Computed values

[DFT-r2SCAN] CoRhPd4 (C2/m): mean Bader basin volume (Co) = 11.3 Å³, mean Bader basin volume (Rh) = 14.7 Å³, mean Bader basin volume (Pd) = 15.0 Å³
[DFT-r2SCAN] Sr2CuAu3Al4 (P-4m2): unscreened plasma energy of free electrons = 4.85 eV, least unscreened plasma energy over polarisations = 3.50 eV, lowest plasmon = 10.56 eV, plasmonic quality −ε1/ε2 at 633 nm = 0.69, sunlight absorbed by an opaque piece = 30 %, daylight through a 10 nm film = 29 %
[DFT-HSE06] Rb2LiCuCl4 (Fddd): calculated band gap = 4.3 eV
[DFT-r2SCAN] TbZn12 (I4/mmm): elastic constant (C11) = 202 GPa, elastic constant (C12) = 35.2 GPa, elastic constant (C13) = 59.2 GPa, elastic constant (C33) = 151 GPa, elastic constant (C44) = 63.7 GPa, elastic constant (C66) = 51.4 GPa